{"compound": "alpha-Al2O3", "space_group": "R-3c", "system": "Ni on Al's site, net spin 0 μB at charge +1 and 1 μB at charge 0", "method": "r2SCAN", "total mass-weighted distortion ΔQ (+1/0) [amu^½ Å]": 1.10, "largest atom displacement on changing charge state, +1/0 [Å]": 0.10}
{"compound": "β-Si3N4", "system": "Ge_{Si}–H_{i} center, M_tot = 1 μ_B at q = 0, M_tot = 0 μ_B at q = -1", "method": "r2SCAN", "remark": "it has rearranged away from the named sites; one charge is never the lowest (negative U)", "total mass-weighted distortion ΔQ (0/-1) [amu^½ Å]": 2.45, "largest atom displacement on changing charge state, 0/-1 [Å]": 0.27}
{"compound": "zinc-blende GaAs", "system": "Ag_{Ga}, M_tot = 2 μ_B at q = 0, M_tot = 1 μ_B at q = -1", "method": "HISS", "total mass-weighted distortion ΔQ (0/-1) [amu^½ Å]": 2.19, "largest atom displacement on changing charge state, 0/-1 [Å]": 0.07}
{"compound": "α-quartz SiO2", "system": "Va_{O}–H_{i} center, M_tot = 0 μ_B at q = +3, M_tot = 1 μ_B at q = +2", "method": "r2SCAN", "remark": "one charge is never the lowest (negative U); the pair isn't bound at some charges; an unsure charge correction", "total mass-weighted distortion ΔQ (+3/+2) [amu^½ Å]": 5.00, "largest atom displacement on changing charge state, +3/+2 [Å]": 0.58}
{"compound": "4H-SiC", "space_group": "P63mc", "system": "Sc on Si's site next to interstitial C, on the quasi-cubic site of Si, net spin 0 μB at charge +3 and 1 μB at charge +2", "method": "DD-r2SCAN", "remark": "the same atoms are lower as another defect; one charge is never the lowest (negative U); an unsure charge correction", "total mass-weighted distortion ΔQ (+3/+2) [amu^½ Å]": 0.90, "largest atom displacement on changing charge state, +3/+2 [Å]": 0.09}
{"compound": "monoclinic HfO2", "space_group": "P21/c", "system": "W on Hf's site next to a vacancy of O, on the O site with 3 Hf neighbours at a mean 2.08 Å, net spin 2 μB at charge -2 and 1 μB at charge -3", "method": "HISS", "remark": "the spin is unsure", "total mass-weighted distortion ΔQ (-2/-3) [amu^½ Å]": 2.43, "largest atom displacement on changing charge state, -2/-3 [Å]": 0.09}
{"compound": "β-Ga2O3", "space_group": "C2/m", "system": "F on O's site next to a vacancy of Ga, on the Ga site with 4 O neighbours at a mean 1.84 Å and the O site with 3 Ga neighbours at a mean 1.91 Å, net spin 1 μB at charge -1 and 0 μB at charge -2, in a metastable form at charge -2", "method": "HSE06", "total mass-weighted distortion ΔQ (-1/-2) [amu^½ Å]": 2.47, "largest atom displacement on changing charge state, -1/-2 [Å]": 0.18}
{"compound": "diamond cubic Si", "system": "B_{Si}–Si_{i} center, M_tot = 1 μ_B at q = 0, M_tot = 0 μ_B at q = -1", "method": "HISS", "remark": "one charge is never the lowest (negative U)", "total mass-weighted distortion ΔQ (0/-1) [amu^½ Å]": 2.20, "largest atom displacement on changing charge state, 0/-1 [Å]": 0.26}
{"compound": "wurtzite GaN", "space_group": "P63mc", "system": "In on Ga's site next to a vacancy of Ga, net spin 3 μB at charge 0 and 2 μB at charge -1", "method": "r2SCAN", "remark": "the spin is unsure", "total mass-weighted distortion ΔQ (0/-1) [amu^½ Å]": 1.82, "largest atom displacement on changing charge state, 0/-1 [Å]": 0.11}
{"compound": "interstitial H in the near-interface region of the Al2O3/Al0.25Ga0.75N(0001) system", "system": "5.0 Å into the Al0.25Ga0.75N from interface 2, the N face, (000-1), of Al0.25Ga0.75N against Al2O3, bonded to 1 N at charge +1, bonded to 1 Al + 2 Ga at charge -1", "method": "HSE06", "remark": "one site in one model; this method missed its lab check; includes rebonding", "mass-weighted distortion ΔQ (+1/-1) [amu^½ Å]": 7.8}
{"compound": "interstitial O near the interface of amorphous ZrO2 on amorphous Al2O3", "system": "0.9 Å into the amorphous Al2O3 from interface 1, bonded to 2 Al + 1 Zr at charge +2, bonded to 3 Al at charge -2", "method": "HSE06", "remark": "one site in one model; a metastable level; the defect moves or rebonds away from this site; its depth differs with its charge; this method missed its lab check; includes rebonding", "mass-weighted distortion ΔQ (0/-1) [amu^½ Å]": 21.1}
{"compound": "hexagonal La2O3", "system": "Fe_{La}, M_tot = 7 μ_B at q = +2, M_tot = 6 μ_B at q = +1", "method": "HISS", "total mass-weighted distortion ΔQ (+2/+1) [amu^½ Å]": 5.22, "largest atom displacement on changing charge state, +2/+1 [Å]": 0.59}
{"compound": "CaF2", "space_group": "Fm-3m", "system": "interstitial F, net spin 0 μB at charge +1 and 1 μB at charge 0", "method": "HISS", "remark": "the spin is unsure; may be a broken-symmetry spin state", "total mass-weighted distortion ΔQ (+1/0) [amu^½ Å]": 9.35, "largest atom displacement on changing charge state, +1/0 [Å]": 1.61}
{"compound": "wurtzite ZnO", "space_group": "P63mc", "system": "P on O's site, net spin 1 μB at charge +6 and 0 μB at charge +5", "method": "HISS", "remark": "it has rearranged away from the named sites; the same atoms are lower as another defect; an unsure charge correction", "total mass-weighted distortion ΔQ (+6/+5) [amu^½ Å]": 7.76, "largest atom displacement on changing charge state, +6/+5 [Å]": 0.57}
{"compound": "wurtzite AlN", "system": "Sc_{Al}–Va_{Al} center, M_tot = 3 μ_B at q = 0, M_tot = 2 μ_B at q = -1", "method": "r2SCAN", "remark": "the spin is unsure", "total mass-weighted distortion ΔQ (0/-1) [amu^½ Å]": 1.53, "largest atom displacement on changing charge state, 0/-1 [Å]": 0.16}
{"compound": "rutile SnO2", "system": "C_{O}, M_tot = 0 μ_B at q = 0, M_tot = 1 μ_B at q = -1", "method": "DD-r2SCAN", "remark": "one charge is never the lowest (negative U); a lower electronic state was found", "total mass-weighted distortion ΔQ (0/-1) [amu^½ Å]": 1.98, "largest atom displacement on changing charge state, 0/-1 [Å]": 0.09}
{"compound": "monoclinic ZrO2", "system": "O_{i}, M_tot = 1 μ_B at q = -1, M_tot = 0 μ_B at q = -2", "method": "HISS", "remark": "one charge is never the lowest (negative U)", "total mass-weighted distortion ΔQ (-1/-2) [amu^½ Å]": 3.52, "largest atom displacement on changing charge state, -1/-2 [Å]": 0.35}
{"compound": "cubic diamond (C)", "system": "Va_{C}–Va_{C} center, M_tot = 1 μ_B at q = -1, M_tot = 0 μ_B at q = -2", "method": "HISS", "remark": "the spin is unsure; may be a broken-symmetry spin state", "total mass-weighted distortion ΔQ (-1/-2) [amu^½ Å]": 0.35, "largest atom displacement on changing charge state, -1/-2 [Å]": 0.06}
{"compound": "MgO (magnesium oxide)", "space_group": "Fm-3m", "system": "Os_{Mg}, M_tot = 0 μ_B at q = 0, M_tot = 1 μ_B at q = -1", "method": "r2SCAN", "total mass-weighted distortion ΔQ (0/-1) [amu^½ Å]": 2.07, "largest atom displacement on changing charge state, 0/-1 [Å]": 0.26}
{"compound": "zinc-blende CdTe", "space_group": "F-43m", "system": "Sb on Cd's site, net spin 0 μB at charge +1 and 1 μB at charge 0", "method": "r2SCAN", "total mass-weighted distortion ΔQ (+1/0) [amu^½ Å]": 11.52, "largest atom displacement on changing charge state, +1/0 [Å]": 0.84}
{"compound": "interstitial H in the near-interface region of the HfO2/GaN(0001) system", "system": "z = 1.3 Å into the a-HfO2 from interface 1, GaN Ga face (0001) against amorphous HfO2, coordination 1 O (q = +1) and 2 Hf (q = -1)", "method": "HSE06", "remark": "one site in one model; includes a wider rearrangement of the stack; not converged with the cell's size; this method missed its lab check; includes rebonding", "mass-weighted distortion ΔQ (+1/-1) [amu^½ Å]": 40.8}